Simulation summary

Calculations on InGeCrF6 (P3) (+1.5% uniaxial strain along [11-20]) with rVV10 yield a maximum spin magnetic moment on a single atom of 2.472 Bohr magnetons, a strain energy Es of 0.451 meV per atom and a σ_uniaxial (tensile > 0) of 0.586 GPa.
Calculations on tetragonal vanadium tungsten oxide VWO5 (P4/n) with r2SCAN+D3(BJ)-ATM yield a maximum spin magnetic moment on a single atom of 0.746 Bohr magnetons.
With HSE06, we obtain for TaCo3S4 (P-43m) (remark: not the ground state) a maximum spin magnetic moment on a single atom of 2.024 Bohr magnetons.
Calculations on GdScO3 (Pnma) (-3% uniaxial strain along [001]) with r²SCAN yield a maximum spin magnetic moment on a single atom of 6.911 Bohr magnetons, a strain energy Es of 7.748 meV per atom and a σ_uniaxial (tensile > 0) of -6.408 GPa.
With PBEsol, we obtain for hexagonal cesium neodymium sulfide CsNdS2 (P6_3/mmc) (at 2 GPa) a maximum spin magnetic moment on a single atom of 2.900 Bohr magnetons.
With PBEsol+SOC, we obtain for trigonal strontium vanadium zinc fluoride SrVZnF6 (P312) a maximum spin magnetic moment on a single atom of 2.658 Bohr magnetons and a largest orbital moment magnitude on any atom of 0.043 Bohr magnetons.
With r²SCAN, we obtain for trigonal barium manganese tungsten oxide BaMnWO6 (P312) (under uniaxial strain of +2% in the [11-20] direction, other dimensions fixed) a maximum spin magnetic moment on a single atom of 2.673 Bohr magnetons, a strain energy Es of 3.866 meV per atom and a σ_uniaxial (tensile > 0) of 4.244 GPa.
Calculations on orthorhombic copper(II) metasilicate (CuSiO3) (Pmma) (ε_[010] = +3%, uniaxial) with LC-ωPBE (remark: not the ground state) yield a maximum spin magnetic moment on a single atom of 0.773 Bohr magnetons.